With hybrid DFT (HSE06), we obtain for thortveitite-type Co2As2O7 a lattice constant a of 6.549 Å, a lattice constant b of 8.674 Å, a lattice constant c of 4.764 Å, a density of 4.772 g/cm³, a mean distance to the nearest neighbour of 1.754 Å and a β of the conventional cell of 102.5 °.
With DFT (r2SCAN), we obtain for hafnium-site scandium in NiTiHfSi2 (space group I-4m2, #119) (1-in-5 replacement) a lattice constant a of 3.809 Å, a lattice constant c of 10.55 Å, a mean distance from the doped site to its 16 nearest neighbours of 3.092 Å and a change in volume per atom of 0.517 %.
Calculations on antimony-site tellurium in Ga4NAs2Sb (space group I-4, #82) (1-in-4 replacement) with DFT (r2SCAN) yield a lattice constant a of 5.538 Å, a lattice constant c of 10.83 Å, a mean distance from the doped site to its 4 nearest neighbours of 2.671 Å and a change in volume per atom of 0.566 %.
Calculations on HgZnSe2 (space group I-42d) with DFT (r2SCAN) yield a lattice constant a of 5.944 Å and a lattice constant c of 11.70 Å.
With DFT (PBEsol), we obtain for Cd substituting for Na (site 1 of 2) in Na2MgSnSe4 (space group I-4) (1 in 8) a lattice constant a of 6.645 Å, a lattice constant c of 10.70 Å, a mean distance from the doped site to its 4 nearest neighbours of 2.695 Å and a change in volume per atom of 3.042 %.
With DFT (r2SCAN), we obtain for PdSrSb (space group P63/mmc, #194) a lattice constant a of 4.526 Å, a lattice constant c of 9.290 Å, a density of 6.364 g/cm³, a mean distance to the nearest neighbour of 2.907 Å and a shortest distance between two atoms of 2.613 Å.
Calculations on Al5RhLa (space group P4/mmm, #123) with DFT (r2SCAN) yield a lattice constant a of 4.361 Å and a lattice constant c of 7.106 Å.
Calculations on In substituting for Pd in LaPt4Pd (space group P-6m2) (1 in 6) with DFT (r2SCAN) yield a lattice constant a of 5.422 Å, a lattice constant c of 4.424 Å, a mean distance from the doped site to its 6 nearest neighbours of 2.735 Å and a change in volume per atom of 1.070 %.
With DFT (r2SCAN), we obtain for rhodium-site platinum (site 2 of 3) in AgRh4La2As3 (space group C222, #21) (1-in-12 replacement) a lattice constant a of 5.990 Å, a lattice constant b of 5.963 Å, a lattice constant c of 10.57 Å, a mean distance from the doped site to its 4 nearest neighbours of 2.572 Å and a change in volume per atom of 0.440 %.
Calculations on InGaAs2 (space group P-4m2) with DFT (r2SCAN) yield a lattice constant a of 4.154 Å and a lattice constant c of 11.84 Å.
With DFT (r2SCAN), we obtain for Ru substituting for Ti (site 1 of 2) in D024 TiPd3 (space group P63/mmc) (1 in 12) a lattice constant a of 5.509 Å, a lattice constant c of 9.000 Å, a mean distance from the doped site to its 12 nearest neighbours of 2.773 Å and a change in volume per atom of 0.201 %.
With DFT (PBEsol), we obtain for palladium-site iron (site 4 of 4) in ZnPd9Zr2 (space group P4/mmm, #123) (1-in-36 replacement) a lattice constant a of 3.940 Å, a lattice constant c of 11.72 Å, a mean distance from the doped site to its 12 nearest neighbours of 2.746 Å and a change in volume per atom of -0.238 %.
With hybrid DFT (HSE06), we obtain for Rb2B2Se7 (space group P-1) a lattice constant a of 7.469 Å, a lattice constant b of 8.961 Å and a lattice constant c of 11.43 Å.
Calculations on Al5GaLa2 (space group Amm2, #38) with DFT (r2SCAN) yield a lattice constant a of 4.551 Å, a lattice constant b of 6.719 Å, a lattice constant c of 11.66 Å, a density of 4.493 g/cm³, a mean distance to the nearest neighbour of 2.857 Å and a shortest distance between two atoms of 2.727 Å.
Calculations on copper-site iron (site 1 of 6) in Cu3NiCo2 (space group P3m1, #156) (5.56% Fe doping) with DFT (r2SCAN) yield a lattice constant a of 2.484 Å, a lattice constant c of 24.91 Å, a mean distance from the doped site to its 12 nearest neighbours of 2.513 Å and a change in volume per atom of -0.021 %.
With hybrid DFT (HSE06), we obtain for Ag2GeS2Se (space group Cmc21) a lattice constant a of 12.03 Å, a lattice constant b of 7.151 Å, a lattice constant c of 6.654 Å, a density of 5.005 g/cm³, a mean distance to the nearest neighbour of 2.342 Å and a shortest distance between two atoms of 2.183 Å.
Calculations on rhodium-site tungsten in RhTi2 (space group I4/mmm, #139) (1-in-9 replacement) with DFT (r2SCAN) yield a lattice constant a of 3.076 Å, a lattice constant c of 9.715 Å, a mean distance from the doped site to its 8 nearest neighbours of 2.673 Å and a change in volume per atom of 0.788 %.
With DFT (r2SCAN), we obtain for Y substituting for Ag in L12 Pt3Ag (space group Pm-3m) (1 in 8) a lattice constant a of 3.987 Å, a mean distance from the doped site to its 12 nearest neighbours of 2.852 Å and a change in volume per atom of 1.396 %.
With DFT (r2SCAN), we obtain for silicon-site beryllium in hexagonal CrSi2 (1-in-18 replacement) a lattice constant a of 4.374 Å, a lattice constant c of 6.247 Å, a mean distance from the doped site to its 10 nearest neighbours of 2.454 Å and a change in volume per atom of -0.717 %.
With DFT (r2SCAN), we obtain for Ni3Nb (space group P63/mmc, #194) a lattice constant a of 5.092 Å, a lattice constant c of 4.287 Å, a density of 9.281 g/cm³, a mean distance to the nearest neighbour of 2.498 Å and a shortest distance between two atoms of 2.482 Å.
Calculations on a thin film exposing the (001) face of CsF2 (roughly 11 angstroms thick) with DFT (PBEsol) yield a lattice constant a of 4.151 Å, a mean distance to the nearest neighbour of 2.223 Å and a height between the outermost atoms of 8.823 Å.
Calculations on silicon-site selenium in chalcopyrite MgSiAs2 (1-in-8 replacement) with DFT (r2SCAN) yield a lattice constant a of 5.930 Å, a lattice constant c of 10.87 Å, a mean distance from the doped site to its 4 nearest neighbours of 2.626 Å and a change in volume per atom of 2.176 %.
With DFT (r2SCAN), we obtain for copper-site scandium (site 1 of 2) in kesterite-type SnZnCu2S4 (1-in-8 replacement) a lattice constant a of 5.496 Å, a lattice constant c of 10.90 Å, a mean distance from the doped site to its 4 nearest neighbours of 2.461 Å and a change in volume per atom of 3.899 %.
Calculations on Co2CsP2 (space group I4/mmm, #139) with DFT (r2SCAN) yield a lattice constant a of 3.674 Å, a lattice constant c of 14.58 Å, a density of 5.277 g/cm³, a mean distance to the nearest neighbour of 2.462 Å and a shortest distance between two atoms of 2.182 Å.
Calculations on AuPd2Y3Mg3 (space group P-62m, #189) with DFT (r2SCAN) yield a lattice constant a of 7.498 Å, a lattice constant c of 4.061 Å, a density of 6.294 g/cm³, a mean distance to the nearest neighbour of 2.875 Å and a shortest distance between two atoms of 2.754 Å.
With DFT (r2SCAN), we obtain for vanadium-site titanium in VTa2O6 (space group P42/mnm, #136) (1-in-4 replacement) (remark: not the ground state) a lattice constant a of 4.776 Å, a lattice constant c of 9.112 Å, a mean distance from the doped site to its 6 nearest neighbours of 2.090 Å and a change in volume per atom of 0.167 %.
With DFT (r2SCAN), we obtain for boron-site gallium in AlB2-type ZrB2 (1-in-16 replacement) a lattice constant a of 3.223 Å, a lattice constant c of 3.581 Å, a mean distance from the doped site to its 3 nearest neighbours of 2.011 Å and a change in volume per atom of 4.383 %.
Calculations on Y6La2Ca8Te15S (space group Cm, #8) with DFT (r2SCAN) yield a lattice constant a of 15.25 Å, a lattice constant b of 8.810 Å and a lattice constant c of 15.45 Å.
With DFT (r2SCAN), we obtain for Y2CoNi3As4 (space group C222) a lattice constant a of 5.798 Å, a lattice constant b of 5.799 Å and a lattice constant c of 9.462 Å.
Calculations on La4Te7 (space group Cmm2, #35) with DFT (r2SCAN) yield a lattice constant a of 8.982 Å, a lattice constant b of 8.982 Å and a lattice constant c of 9.278 Å.
With DFT (PBEsol), we obtain for La2Cu4Ga3Sn (space group C222) a lattice constant a of 6.031 Å, a lattice constant b of 6.043 Å and a lattice constant c of 10.18 Å.
Calculations on Rh2Ir9Fe (space group P4/mmm, #123) with DFT (r2SCAN) yield a lattice constant a of 3.828 Å and a lattice constant c of 11.46 Å.